DFT results

Calculations on Pt3Al (P4/mbm) with hybrid DFT (HSE06) yield a density of states N(E) averaged over approximately E_F ± 0.4 eV of 0.404 states/eV per atom.

With DFT (LDA), we obtain for a neutral F interstitial in Hg2Zn2Se3Te (P-4m2) (32-atom cell, from the pure elements) (remark: doubtful: it includes the strain energy of another functional's geometry) an E_form of -2.08 eV.

Calculations on the (110) face of Sc2FeAg (P4/mmm) (6.6 Å film) with DFT (r2SCAN) (remark: doubtful) yield a workfunction of 3.82 eV.

With hybrid DFT (HSE06), we obtain for HfTa2NbN4 (P3m1) a density of states N(E) averaged over approximately E_F ± 0.2 eV of 0.158 states/eV per atom.